Simulation summary

Compound; Symmetry; Case; Theory; Result
MnVO₃; No. 148; -; r2SCAN+rVV10; "crystallographic density Dx 4.97 g/cc; energy relative to the most stable decomposition products -2 meV atom⁻¹; cohesive energy per atom 5.83 eV atom⁻¹"
KBaNbTcO₆; No. 216; -; r2SCAN meta-GGA; "crystallographic density Dx 5.94 g/cc; cohesive energy per atom 5.86 eV atom⁻¹"
YTh2SiN5; P-4c2; -; r2SCAN meta-GGA; "crystallographic density Dx 8.87 g/cc; energy relative to the most stable decomposition products -25 meV atom⁻¹; cohesive energy per atom 6.72 eV atom⁻¹"
NaSr₂TcO₆; No. 14; -; r2SCAN meta-GGA; "crystallographic density Dx 4.87 g/cc; energy relative to the most stable decomposition products -41 meV atom⁻¹; cohesive energy per atom 5.13 eV atom⁻¹"
BaFeNiAs2; I-4m2; no spin; r2SCAN meta-GGA; "crystallographic density Dx 6.82 g/cc; cohesive energy per atom 3.99 eV atom⁻¹; density of states at the Fermi level 1.089 per eV per atom"
BaIrZn₄; No. 63; -; r2SCAN meta-GGA; "crystallographic density Dx 8.34 g/cc; energy relative to the most stable decomposition products -34 meV atom⁻¹; cohesive energy per atom 2.78 eV atom⁻¹; density of states at the Fermi level 0.43 per eV per atom"
RhTeI; No. 12; -; r2SCAN+D4; "crystallographic density Dx 7.01 g/cc; energy relative to the most stable decomposition products -13 meV atom⁻¹"
double perovskite Sr₂InReO₆; -; -; r2SCAN meta-GGA; "crystallographic density Dx 7.20 g/cc; energy relative to the most stable decomposition products 37 meV atom⁻¹; cohesive energy per atom 5.45 eV atom⁻¹"
Ti₂VCl₆; No. 12; -; r2SCAN+U+rVV10; "crystallographic density Dx 2.95 g/cc; energy relative to the most stable decomposition products 1 meV atom⁻¹"
Pb2ZnF6; Aea2; -; r2SCAN+rVV10; "crystallographic density Dx 7.96 g/cc; energy relative to the most stable decomposition products -12 meV atom⁻¹; cohesive energy per atom 4.08 eV atom⁻¹"
K₂PtAs₂; No. 65; -; r2SCAN+rVV10; "crystallographic density Dx 5.19 g/cc; cohesive energy per atom 3.34 eV atom⁻¹; density of states at the Fermi level 0.603 per eV per atom"
Sn₃ICl₅; No. 38; -; optB86b-vdW; "crystallographic density Dx 4.39 g/cc; energy relative to the most stable decomposition products 25 meV atom⁻¹"